{"formula": "trigonal zirconium tin platinum selenide (Zr2SnPtSe8)", "sg": "P3m1", "case": "+2% biaxial strain parallel to (0001)", "xc": "HSE06+D3(BJ)", "volume per atom [Å³/atom]": 23.5}
{"formula": "BaRh3B2", "sg": "P6/mmm", "case": "-1% biaxial strain in the (0001) plane", "xc": "PBEsol+DMFT", "maximum PM-phase persistent d-shell moment [Bohr magnetons]": 0.035, "instantaneous d-shell moment (maximum over sites) [Bohr magnetons]": 1.184, "m*/m_band": 1.069}